DFT results

We ran DFT (r2SCAN) on the Ta-Co-Ni compound TaCoNi₂ (P4/mmm) and found that its compression modulus is 252 GPa.

When the lanthanum palladium silicide La₃Pd₂Si₃ (Cmcm) is calculated with DFT (r2SCAN), the unscreened free-carrier plasma energy ħω_p is 2.07 eV, the lowest bare plasma energy over all polarisations is 1.55 eV, the lowest-energy plasmon is 13.56 eV, the solar absorptivity of the opaque material is 51 %, the visible light transmission (VLT) through a 10 nm film is 32 % and the hyperbolic bandwidth is 0.00 eV.